Calculated properties

Crystal, Symmetry, System, Theory, Result
ordered Hf0.5Zr0.5O2, P-1, "Ag in an interstitial position, alloy with ordered site occupancies", DFT (r2SCAN), QTAIM charge of the Ag atom with the defect in the +3 charge state 1.07 e; QTAIM charge of the Ag atom with the defect in the +2 charge state 0.82 e; QTAIM charge of the Ag atom with the defect in the +1 charge state 0.53 e; QTAIM charge of the Ag atom with the defect in the -1 charge state -0.21 e
luzonite-type Ga0.75Al0.25As, -, "Ag in an interstitial position, alloy with ordered site occupancies", DFT (r2SCAN), QTAIM charge of the Ag atom with the defect in the +1 charge state 0.12 e